First-principles data

hexagonal HfZrAl [P63/mmc, hexagonal]
functional: MACE-MPA-0 (machine-learned potential)
stiffness matrix element C44: 65.20 GPa
Hill-averaged Poisson ratio: 0.275
longitudinal acoustic velocity (polycrystalline average): 4.809 km s⁻¹
transverse wave speed cT in a polycrystalline solid: 2.679 km s⁻¹
elastic Debye temperature θD: 326.4 K

tetragonal V2Se [P4/nmm, tetragonal], +0.8% [001] uniaxial strain
functional: PBEsol+DMFT
largest screened d-shell local moment in the paramagnetic phase: 0.282 μB
largest instantaneous d-shell moment m_inst: 1.906 μB
quasiparticle mass enhancement: 1.313

cubic rubidium manganese trichloride (RbMnCl3) [Pm-3m, cubic]
functional: PBEsol+SOC
maximum local spin moment: 4.324 μB
largest orbital moment magnitude on any atom: 0.004 μB
measured: RbMnCl3 (phase not stated): ordered moment 3.9 μB (for Mn, 4.2 K, from (100)+(003)+(101) magnetic lines, neutron diffraction)

orthorhombic La2CuSn6 [Amm2, orthorhombic], (001) biaxial strain, ε∥ = +3%, ε⊥ = 0
functional: PBEsol
calculated bandgap: 0.00 eV